DFT results

r2SCAN predicts that the (010) surface of monoclinic Na₂TlAs (space group P2₁/m, monoclinic) (6.8 Å film) has an E_vac − E_CBM of 2.75 eV.
HSE06 predicts that the (110) surface of tetragonal BaCa₃Se₄ (space group P4/mmm, tetragonal) (15.3 Å film) has an E_vac − E_CBM of 2.00 eV.
SCAN+rVV10 predicts that the (010) surface of orthorhombic YScInN₃ (space group Pmmn, orthorhombic) (9.4 Å film) has an E_vac − E_CBM of 2.40 eV.
HSE06+D3 gives a sheet of AsSe2 (space group C2/m) (1 layer) an E_vac − E_CBM of 3.89 eV.
MGGAC gives the (112̄0) surface of trigonal Ca₂H₃Br (space group P3̄m1, trigonal) (11.6 Å film) an E_vac − E_CBM of 0.77 eV.
r2SCAN gives a neutral S-site vacancy (site 2 of 5) in a sheet of WMo₂S₅Te (27-atom cell) (remark: doubtful) an E_vac − E_CBM of 4.13 eV.
r2SCAN gives the (110) surface of monoclinic AlNbO₄ (10.7 Å film) an E_vac − E_CBM of 3.54 eV.
LDA gives an atomically thin sheet of rhombohedral HfS₂ (space group R3̄m, rhombohedral) (3 layers) an E_vac − E_CBM of 5.62 eV.
PBEsol gives a sheet of Sb2SSeTe (remark: doubtful) an E_vac − E_CBM of 4.93 eV.
LDA predicts that an atomically thin sheet of Bi₂Se₂Te (remark: doubtful) has an E_vac − E_CBM of 4.74 eV.
LDA gives the (100) surface of tetragonal MgAg₂SiS₄ (space group I4̄2m, tetragonal) (11.0 Å film) an E_vac − E_CBM of 4.73 eV.
PBEsol predicts that the (112̄0) surface of rhombohedral NaRhSe₂ (space group R3̄m, rhombohedral) (7.6 Å film) has an E_vac − E_CBM of 4.20 eV.
GAM gives the (010) surface of orthorhombic NaLiTe (space group Pnma, orthorhombic) (9.1 Å film) an E_vac − E_CBM of 2.69 eV.
PBEsol predicts that the (010) surface of monoclinic VTaO₄ (space group P2₁/c, monoclinic) (4.7 Å film) has an E_vac − E_CBM of 5.07 eV.
r2SCAN+D3(BJ) predicts that the (010) surface of Bi3AsS3 (space group P21/m) (6.2 Å film) has an E_vac − E_CBM of 4.65 eV.
LDA predicts that the (112̄0) surface of rhombohedral TlO₃Cl (space group R3m, rhombohedral) (6.0 Å film) has an E_vac − E_CBM of 2.65 eV.
TASK gives an atomically thin sheet of monoclinic ZrSn₂S₅Se (space group Cm, monoclinic) (2 layers) an E_vac − E_CBM of 5.30 eV.
HSE06 gives the (001) surface of monoclinic RbBS₃ (space group P2₁/c, monoclinic) (11.2 Å film) an E_vac − E_CBM of 2.19 eV.
HSE06+D3(BJ) gives a sheet of PtTeSe4 (space group P-1) (1 layer) an E_vac − E_CBM of 4.47 eV.
PBEsol predicts that the (010) surface of orthorhombic YbBr₂ (space group Pnnm, orthorhombic) (10.1 Å film) (remark: 4f levels left out) has an E_vac − E_CBM of 2.93 eV.
vdW-DF3-opt2 gives the (110) surface of cubic Cs₂KRhF₆ (space group Fm3̄m, cubic) (9.6 Å film) an E_vac − E_CBM of 2.84 eV.
r2SCAN+rVV10 gives the (010) surface of CsTlTeSe2 (space group C2/m) (8.1 Å film) an E_vac − E_CBM of 3.81 eV.
rVV10 gives an atomically thin sheet of monoclinic PbGe₂Br₆ (space group C2/m, monoclinic) (2 layers) an E_vac − E_CBM of 4.54 eV.
MS1 gives the (010) surface of monoclinic In₅NP₃As (space group Cm, monoclinic) (6.1 Å film) an E_vac − E_CBM of 4.18 eV.
TASK predicts that the (100) surface of IrSbS (space group Pca21) (12.1 Å film) has an E_vac − E_CBM of 4.33 eV.
HSEsol predicts that the (100) surface of tetragonal Y₂NBi (space group P4/nmm, tetragonal) (9.0 Å film) has an E_vac − E_CBM of 2.77 eV.
r2SCAN gives the (100) surface of tetragonal Cd₂Hg₂ZnS₅ (space group I4̄m2, tetragonal) (6.1 Å film) an E_vac − E_CBM of 4.27 eV.
PBEsol gives the (001) surface of orthorhombic CaMgGe (space group Pnma, orthorhombic) (16.6 Å film) an E_vac − E_CBM of 2.53 eV.
HSE03 gives the (110) surface of rhombohedral NiGaO₃ (space group R3̄, rhombohedral) (8.0 Å film) an E_vac − E_CBM of 7.24 eV.
HSE06 predicts that the (100) surface of rutile PbO₂ (12.5 Å film) has an E_vac − E_CBM of 7.62 eV.
r2SCAN predicts that the (112̄0) surface of trigonal MoZnInF₆ (space group P312, trigonal) (8.2 Å film) has an E_vac − E_CBM of 3.52 eV.
HSE06 predicts that an atomically thin sheet of monoclinic Ge₃S₂I₂ (space group C2/m, monoclinic) (1 layer) has an E_vac − E_CBM of 3.95 eV.